Q: What does r2SCAN give for Cr$_2$VS$_4$ (space group C2/m)?
A: The rms displacement of Cr along the a axis at 298 K is 0.074 Å, the rms vibrational amplitude of Cr in the b direction at 298 K is 0.074 Å, the rms displacement of Cr along c at 298 K is 0.071 Å, the rms displacement of V along the a axis at 298 K is 0.074 Å, the rms vibrational amplitude of V in the b direction at 298 K is 0.079 Å and the rms displacement of V along c at 298 K is 0.075 Å.

Q: What does r2SCAN give for Mg$_3$Nb$_6$O$_{11}$ (space group P$\bar{3}$m1)?
A: The rms displacement of Mg along c at 298 K is 0.064 Å, the 298 K rms displacement ⟨u_⊥c²⟩^(1/2) of magnesium atoms is 0.071 Å, the rms displacement of Nb along c at 298 K is 0.051 Å, the 298 K rms displacement ⟨u_⊥c²⟩^(1/2) of niobium atoms is 0.051 Å, the rms displacement of O along c at 298 K is 0.068 Å and the 298 K rms displacement ⟨u_⊥c²⟩^(1/2) of oxygen atoms is 0.069 Å.

Task: estimate the r2SCAN result for Rb$_2$MgFeH$_6$ (space group P$\bar{3}$m1).
Answer: rms displacement of Rb along c at 298 K 0.167 Å, 298 K rms displacement ⟨u_⊥c²⟩^(1/2) of rubidium atoms 0.139 Å, rms displacement of Mg along c at 298 K 0.094 Å, 298 K rms displacement ⟨u_⊥c²⟩^(1/2) of magnesium atoms 0.126 Å, rms displacement of Fe along c at 298 K 0.090 Å and 298 K rms displacement ⟨u_⊥c²⟩^(1/2) of iron atoms 0.114 Å

Task: estimate the r2SCAN+U result for Zn$_2$VO$_4$ (space group Imma).
Answer: rms displacement of Zn along the a axis at 298 K 0.082 Å, rms vibrational amplitude of Zn in the b direction at 298 K 0.077 Å, rms displacement of Zn along c at 298 K 0.083 Å, rms displacement of V along the a axis at 298 K 0.067 Å, rms vibrational amplitude of V in the b direction at 298 K 0.071 Å and rms displacement of V along c at 298 K 0.070 Å

Task: estimate the r2SCAN+U result for AgCuFeF$_6$ (space group C2/c).
Answer: rms displacement of Fe along the a axis at 298 K 0.108 Å, rms vibrational amplitude of Fe in the b direction at 298 K 0.104 Å, rms displacement of Fe along c at 298 K 0.138 Å, rms displacement of F along the a axis at 298 K 0.144 Å, rms vibrational amplitude of F in the b direction at 298 K 0.140 Å and rms displacement of F along c at 298 K 0.164 Å

Q: What does r2SCAN give for SrB$_2$O$_4$ (space group Pbcn)?
A: The rms displacement of O along the a axis at 298 K is 0.081 Å, the rms vibrational amplitude of O in the b direction at 298 K is 0.080 Å and the rms displacement of O along c at 298 K is 0.152 Å.

Q: What does r2SCAN give for Li$_8$SiO$_6$ (space group P6$_3$cm)?
A: The rms displacement of Li along c at 298 K is 0.099 Å, the 298 K rms displacement ⟨u_⊥c²⟩^(1/2) of lithium atoms is 0.101 Å, the rms displacement of Si along c at 298 K is 0.061 Å, the 298 K rms displacement ⟨u_⊥c²⟩^(1/2) of silicon atoms is 0.064 Å, the rms displacement of O along c at 298 K is 0.078 Å and the 298 K rms displacement ⟨u_⊥c²⟩^(1/2) of oxygen atoms is 0.079 Å.

Q: What does r2SCAN give for BaY2O4 (space group Pnma)?
A: The rms displacement of O along the a axis at 298 K is 0.084 Å, the rms vibrational amplitude of O in the b direction at 298 K is 0.077 Å and the rms displacement of O along c at 298 K is 0.084 Å.

Q: What does r2SCAN give for SrLu2O4 (space group Pnma)?
A: The rms displacement of O along the a axis at 298 K is 0.080 Å, the rms vibrational amplitude of O in the b direction at 298 K is 0.071 Å and the rms displacement of O along c at 298 K is 0.077 Å.

Q: What does r2SCAN give for GeIrTe (space group P2$_1$/c)?
A: The rms displacement of Ge along the a axis at 298 K is 0.066 Å, the rms vibrational amplitude of Ge in the b direction at 298 K is 0.064 Å, the rms displacement of Ge along c at 298 K is 0.064 Å, the rms displacement of Ir along the a axis at 298 K is 0.056 Å, the rms vibrational amplitude of Ir in the b direction at 298 K is 0.054 Å and the rms displacement of Ir along c at 298 K is 0.055 Å.

Q: What does r2SCAN+U give for olivine-type LiNiAsO$_4$?
A: The rms displacement of As along the a axis at 298 K is 0.064 Å, the rms vibrational amplitude of As in the b direction at 298 K is 0.067 Å, the rms displacement of As along c at 298 K is 0.059 Å, the rms displacement of O along the a axis at 298 K is 0.085 Å, the rms vibrational amplitude of O in the b direction at 298 K is 0.087 Å and the rms displacement of O along c at 298 K is 0.076 Å.

Task: estimate the r2SCAN result for Cs$_2$UO$_4$ (space group I4/mmm).
Answer: rms displacement of Cs along c at 298 K 0.119 Å, 298 K rms displacement ⟨u_⊥c²⟩^(1/2) of cesium atoms 0.118 Å, rms displacement of U along c at 298 K 0.089 Å, 298 K rms displacement ⟨u_⊥c²⟩^(1/2) of uranium atoms 0.064 Å, rms displacement of O along c at 298 K 0.117 Å and 298 K rms displacement ⟨u_⊥c²⟩^(1/2) of oxygen atoms 0.113 Å